Simulation summary

formula; case; functional; Mo-H distance (bond that the reaction forms) [Å]; Mo-H Mayer bond order (bond that the reaction forms); Mo-O distance (bond that the reaction forms) [Å]
reactant complex of the gas-phase reaction Mo(cyclo[CH2CHCHCHCHCHCH])(CO)2 + Si(OH)(NH2)3 → MoH(cyclo[CH2CHCHCHCHCHCH])(OSi(NH2)3)(CO)2; "singlet; second reactant: a molecular model of a silanol on nitride; surface modeled: silicon nitride"; ωB97X-D3(BJ); 3.66; 0.00; 3.91